Simulation summary

With DFT-PBEsol, we obtain for Cs₂AuMnBr₆ (space group I4/mmm) a largest spin moment on one atom of 3.742 μB.
With MACE-MPA-0 (machine-learned potential), we obtain for neutral Va_Zn (site 2 of 6) in MgZn₆Te₇ (space group R3m) (vs. pure elements, 42 atoms/cell) a defect formation energy of 1.99 eV.
When CsK2Sb (cubic, Fm-3m) is measured, the band gap is 1.0 eV (p-type photocathode). With SCAN+rVV10, we obtain for the (110) surface of CsK2Sb (space group Fm-3m) (6.0 Å film) a calculated smallest direct gap of 0.364 eV.
Calculations on MgNi₂In₄ (space group R3̄m) with DFT-PBEsol yield a density of states within about 0.2 eV of the Fermi level of 0.467 states/eV per atom, a shear modulus (Hill average) of 28.92 GPa, a Young's modulus (Hill average) of 75.98 GPa, an elastic constant C11 of 110.6 GPa, an elastic constant C12 of 50.60 GPa and an elastic constant C13 of 47.04 GPa.
Calculations on Ag₂ZnSnS₄ (space group Pmc2₁) with r2SCAN-L (remark: doubtful: it includes the strain energy of another functional's geometry) yield an energy of formation of -0.44 eV per atom.
With DFT-PBEsol, we obtain for the CN (010) surface (space group Pnnm) (13.2-Å-thick slab) (remark: doubtful) a work function of 4.16 eV.
With DFT-HSE06, we obtain for a sheet of Mo4S5Se2Te (remark: doubtful) an electron affinity of 3.63 eV.
Calculations on SrPbZr₃O₈ (space group Cm) with DFT-r2SCAN yield an energy of formation of -3.23 eV per atom.
Calculations on LaPb (space group I41/amd) with DFT-HSE06 yield a calculated band gap of 0.00 eV.
With r2SCAN+rVV10, we obtain for neutral Snᵢ in SnSi₂ (space group P2/m) (24-site supercell, μ_Si at the Si-rich limit) (remark: doubtful: it includes the strain energy of another functional's geometry) a defect formation energy of 2.36 eV.
With DFT-PBEsol, we obtain for Zr_Nb (6-fold site) in Ba₂Nb₂O₇ (space group Cmc2₁) (substituted fraction x = 1/8) (remark: doubtful: it relaxed to a cell whose proportions differ from the given one's by over 8%) a substitution energy of 1.00 eV.
With DFT-PBEsol, we obtain for Sn substituting for In in Na5InS4 (space group P21/m) (1 in 4) (remark: doubtful: the moment doesn't fit the electron count, so bands are partly filled on this k-mesh) a net spin moment of the cell of 0.750 μB and a largest spin moment on one atom of 0.134 μB.